| Compound | Space group | Case | Method | Calculated band gap [eV] |
|---|---|---|---|---|
| Y6Au4AlGa | I4/mmm | - | HSE06 | 0.00 |
| TaW2S4Se2 | Cm | 2D sheet, N = 2 layers | rVV10 | 0.00 |
| RbBrF2(11-20) | R-3m | slab thickness = 4.6 Å | HSE06 | 5.14 |
| Sc2NO | C2/c | - | r2SCAN+D3(BJ) | 0.00 |